DFT results

Within DFT (PBEsol), disodium dimolybdate in C2/m is found to have a rigidity modulus of 15 GPa and a Young's modulus of 39 GPa.
Within r2SCAN meta-GGA, Ba20OTe19 in P-1 is found to have a rigidity modulus of 17 GPa and a Young's modulus of 42 GPa.
Within r2SCAN+U, Ca3V17O20 in C2/m is found to have a rigidity modulus of 96 GPa and a Young's modulus of 243 GPa.
Co2TaAl in P4/mmm was studied in r2SCAN meta-GGA, where its rigidity modulus equals 107 GPa and its Young's modulus equals 273 GPa.
Ti2FeHg2 in I4/mmm was studied in r2SCAN meta-GGA, where its rigidity modulus equals 35 GPa and its Young's modulus equals 96 GPa.
Within r2SCAN meta-GGA, Y4Ir3 in I-43d is found to have a rigidity modulus of 27 GPa and a Young's modulus of 75 GPa.
Cu2MgSiTe4 in Pc was studied in r2SCAN+rVV10, where its rigidity modulus equals 22 GPa and its Young's modulus equals 58 GPa.
Within r2SCAN+rVV10, InAlN2 in Pmc21 is found to have a rigidity modulus of 85 GPa and a Young's modulus of 218 GPa.
Within r2SCAN meta-GGA, CaNi3Zn8 in I4_1/amd is found to have a rigidity modulus of 42 GPa and a Young's modulus of 110 GPa.
Within r2SCAN meta-GGA, YGeTe3 in P-31c is found to have a rigidity modulus of 11 GPa and a Young's modulus of 27 GPa.
Within r2SCAN meta-GGA, WMn4Ge4 in I4/m is found to have a rigidity modulus of 24 GPa and a Young's modulus of 61 GPa.
BaV8O21 in P-1 was studied in r2SCAN meta-GGA, where its rigidity modulus equals 37 GPa and its Young's modulus equals 94 GPa.
Within r2SCAN meta-GGA, Ti2Mo2MnAlSi2 in I4/m is found to have a rigidity modulus of 94 GPa and a Young's modulus of 238 GPa.
ZrRhSb in Pnma was studied in r2SCAN meta-GGA, where its rigidity modulus equals 64 GPa and its Young's modulus equals 169 GPa.
Within r2SCAN meta-GGA, LiNiSn in Pmmn is found to have a rigidity modulus of 37 GPa and a Young's modulus of 98 GPa.
AcCuO3 in Pm-3m was studied in r2SCAN+U, where its rigidity modulus equals 96 GPa and its Young's modulus equals 242 GPa.
Within r2SCAN meta-GGA, ScTi5N4 in C2/m is found to have a rigidity modulus of 139 GPa and a Young's modulus of 338 GPa.
Within r2SCAN meta-GGA, Li2Mg30Zn8O39 in P-4m2 is found to have a rigidity modulus of 112 GPa and a Young's modulus of 272 GPa.
YCu7O12 in Im-3 was studied in r2SCAN meta-GGA, where its rigidity modulus equals 98 GPa and its Young's modulus equals 255 GPa.
CuBe2AlS4 in Pmn2_1 was studied in r2SCAN meta-GGA, where its rigidity modulus equals 51 GPa and its Young's modulus equals 129 GPa.
Within r2SCAN meta-GGA, BaLaPd4GeSi3 in P4/nmm is found to have a rigidity modulus of 39 GPa and a Young's modulus of 99 GPa.
Within r2SCAN meta-GGA, AcOsGe3 in Pm-3n is found to have a rigidity modulus of 25 GPa and a Young's modulus of 70 GPa.
Within r2SCAN meta-GGA, Ta4Nb2Al7 in R-3m is found to have a rigidity modulus of 102 GPa and a Young's modulus of 255 GPa.
Within r2SCAN meta-GGA, SrCaAlTaO6 in F-43m is found to have a rigidity modulus of 117 GPa and a Young's modulus of 291 GPa.
Within r2SCAN meta-GGA, Cs6K3Al3H4F14 in Immm is found to have a rigidity modulus of 20 GPa and a Young's modulus of 51 GPa.
Within r2SCAN meta-GGA, Rb3Ba5TiNb2VO15(O2) in P1 is found to have a rigidity modulus of 26 GPa and a Young's modulus of 67 GPa.
Within DFT (PBEsol), Pd2HfGa in P6_3/mmc is found to have a rigidity modulus of 58 GPa and a Young's modulus of 156 GPa.
Co10Ni2BP11 in Pm was studied in DFT (PBEsol), where its rigidity modulus equals 116 GPa and its Young's modulus equals 297 GPa.
Within r2SCAN+rVV10, Ra2InSb2F in P2_12_12_1 is found to have a rigidity modulus of 17 GPa and a Young's modulus of 43 GPa.
LuSc3Al8 in R3m was studied in r2SCAN meta-GGA, where its rigidity modulus equals 78 GPa and its Young's modulus equals 183 GPa.
PtSbI in P-1 was studied in r2SCAN+rVV10, where its rigidity modulus equals 20 GPa and its Young's modulus equals 50 GPa.
Within r2SCAN meta-GGA, calcium magnesium silicide in P4/nmm is found to have a rigidity modulus of 40 GPa and a Young's modulus of 96 GPa.